Formula; Symmetry; System; Method; Remark; Result; lab value
zirconium disulfide; -; sheet, lattice fixed to that of TaS2; PBEsol; -; work function 5.78 eV; -
tetragonal Al2 Hf1 O6 Pb1; No. 121; -; PBEsol; -; computed band gap 2.39 eV; -
rock-salt InN; Fm-3m; -; r²SCAN; -; "Poisson's ratio (Hill average) 0.254; longitudinal speed of sound in a polycrystal 6.266 km/s; transverse speed of sound in a polycrystal 3.598 km/s; elastic Debye temperature 510.4 K"; InN (P63mc): Debye temperature 660 K (298 K)
cinnabar mercury telluride; -; -; PBE+D4; -; hole mass (harmonic mean over directions) 0.793 m_e; HgTe (F-43m): hole mass 0.5 m_e
orthorhombic ordered InTe0.5S0.5; No. 46; +4.5% shear, axes [100] and [010]; PET-OMat-S (machine-learned potential); -; "energy relative to the unstrained cell 0.886 meV/atom; shear stress 0.359 GPa"; -
O1 Sb2 Te2; -; sheet, biaxial in-plane strain ε = -1.5%; PET-MAD-S 1.6+D3(BJ) (machine-learned potential); -; "energy relative to the unstrained cell 3.163 meV/atom; mean in-plane stress, positive in tension -0.748 N/m"; -
monoclinic Al1 Ga2 N4 Y1; No. 6; -; PET-OMat-S+D3(BJ) (machine-learned potential); -; formation energy -0.99 eV per atom; -
CsCl-type rubidium iodide; No. 221; -2% (001) biaxial strain; PET-MAD-S 1.6+D3(BJ) (machine-learned potential); -; "energy relative to the unstrained cell 4.179 meV/atom; mean in-plane stress, positive in tension -0.813 GPa"; -
orthorhombic S3 Ta1 Tl1; No. 62; -; PBE; -; formation energy -0.79 eV per atom; -
SnGeSi; P3m1; -1.2% uniaxial strain along [0001]; r²SCAN; -; volume 25.5 Å³ per atom; -
InGaSe2; -; sheet; optB86b-vdW; doubtful; ionization potential 6.00 eV; -
rhombohedral S4 Se3 Zn7; No. 160; +0.8% (0001) biaxial strain; Stillinger-Weber (force field); -; "energy relative to the unstrained cell 1.128 meV/atom; mean in-plane stress, positive in tension 1.058 GPa"; -
monoclinic ordered Hf0.25Ti0.75O2; No. 12; +1.5% (100) biaxial strain; MACE-MPA-0+D3(BJ) (machine-learned potential); -; volume 11.1 Å³ per atom; -
layered Li2MnO3; No. 12; +3% (001) biaxial strain; mBJ; doubtful: the k-points may have missed a band edge, or a crossing of bands; mean electron effective mass 4.45 electron masses; -
1T-tantalum diselenide; No. 164; -3% (0001) biaxial strain; r2SCAN+rVV10; -; lowest optical phonon at the zone centre (negative if imaginary) 159.2 cm⁻¹; -
rhombohedral Co3 Ge1 Ir1 Si3; No. 146; -; PET-OMat-S (machine-learned potential); without LO-TO splitting; highest zone-center phonon frequency 393 cm⁻¹; -
tetragonal Cu3 Li1; No. 139; (110) biaxial strain, ε_∥ = -1.5%, ε_⊥ = 0; PBEsol; -; "density of states within about 0.2 eV of the Fermi level 0.305 states/eV per atom; mean Fermi velocity 8.875 10⁵ m/s"; -
monoclinic Mo2 Rh1 Ru3 W2; No. 6; -1.2% uniaxial deformation along [100]; PBEsol; -; volume 14.4 Å³ per atom; -
TaSnSe4; P2/m; -; PBE+D3(BJ); -; density of states within about 0.2 eV of the Fermi level 0.422 states/eV per atom; -
tetragonal Cr2 Gd1 K1 O6; No. 123; -4.5% (001) biaxial strain; PBE; -; strain normal to the (001) plane 4.987 %; -
trigonal ordered In0.5Ga0.5N; No. 156; -; revTPSS; -; volume 13.6 Å³ per atom; -
Fe3PtNi4; P4/mmm; +1% uniaxial strain along [001]; WC; -; net magnetic moment 1.40 μB per atom; -
Zn2GeTe3; P3m1; -; HSE06@PBE; -; computed band gap 1.26 eV; -
hexagonal Eu3 Sb3 Sm2; No. 193; -; PBE+U; -; "lattice constant a 9.380 Å; lattice constant c 6.827 Å"; -
HfGeZr2O8; P1; -; HSE06@PBE; -; computed smallest direct gap 5.855 eV; -
hexagonal Co3 Ge1 Si2 Ti3; No. 174; -; SevenNet-0 (machine-learned potential); without LO-TO splitting; highest zone-center phonon frequency 389 cm⁻¹; -
hexagonal ordered W0.5Mo0.5Te2; No. 187; -; rVV10; -; mean electron effective mass 0.50 electron masses; -
Ti4Ta3VC8; C2/m; +2.4% uniaxial strain along [001], other dimensions held; PBE; doubtful: the average over energy may be far from the value at the Fermi level itself, and can even change the other way; density of states within about 0.4 eV of the Fermi level 0.361 states/eV per atom; -
NbWS2Se2; Pm; -0.75% uniaxial strain along [010]; GFN1-xTB (tight binding); -; density of states within about 0.4 eV of the Fermi level 0.527 states/eV per atom; -
rhombohedral Al1 O6 V3; No. 146; -; MACE-MPA-0 (machine-learned potential); -; volume 22.8 Å³ per atom; -
Pd3Cd3Al2; Pmm2; -; r²SCAN; doubtful: it includes the strain energy of another functional's geometry; formation energy -0.33 eV per atom; -
trigonal As3 B2 Sc1; No. 164; -; PBE+D3(BJ); -; formation energy 0.10 eV per atom; -